We ran RPBE on rescaled r2SCAN geometries on chlorine trapped by the molybdenum vacancy in cubic trimolybdenum silicide [No. 223] (remark: not checked against measurements) and found that its log10 of the vacancy-to-host-atom ratio at which half of the chlorine is trapped at 100 °C is -74.8, its log10 of the vacancy-to-host-atom ratio at which half of the chlorine is trapped at 400 °C is -41.7 and its log10 of the vacancy-to-host-atom ratio at which half of the chlorine is trapped at 800 °C is -26.4.